Simulation summary

Task: estimate the PET-OMAD-S+D3(BJ) (machine-learned potential) result for NaAlI4 (space group I-4).
Answer: elastic stiffness coefficient c$_{11}$ 10.39 GPa, elastic stiffness coefficient c$_{12}$ 6.20 GPa, elastic stiffness coefficient c$_{13}$ 7.12 GPa, elastic stiffness coefficient c$_{33}$ 8.52 GPa and elastic stiffness coefficient c$_{44}$ -1.65 GPa

Task: estimate the mBEEF result for tetragonal Fe$_4$Pd$_5$ (space group I4/mmm, No. 139).
Answer: net magnetization 1.61 μ_B/atom

Q: What does DFT (r2SCAN) give for SrTaIr2Al (space group I-4m2) (on the lattice of SrHfIr2Al)?
A: The ρλ figure of merit for c-axis transport is 19.95 10⁻¹⁶ Ω m².

Task: estimate the DFT (r2SCAN) result for tetragonal MgLaRhSi$_2$ (space group I-4m2, No. 119).
Answer: mean atomic volume 18.9 A^3/atom

Q: What does LMBJ give for orthorhombic BeGePAs (space group I2$_1$2$_1$2$_1$, No. 24)?
A: The electron band mass is 0.38 m_e.

Task: estimate the DFT (r2SCAN) result for cubic Sn$_3$C$_5$ (space group P-43m, No. 215).
Answer: density of electronic states g(E) within roughly 0.2 eV on either side of the Fermi level 0.177 states/eV per atom

Task: estimate the DFT (PBEsol) result for HfZr3V4N4 (space group I4mm).
Answer: enthalpy of formation -1.33 eV per atom

Task: estimate the AM05 result for trigonal IrRh$_5$Ni$_3$ (space group P31m, No. 157) (on the lattice of Co5IrNi3).
Answer: density of electronic states g(E) within roughly 0.2 eV on either side of the Fermi level 1.252 states/eV per atom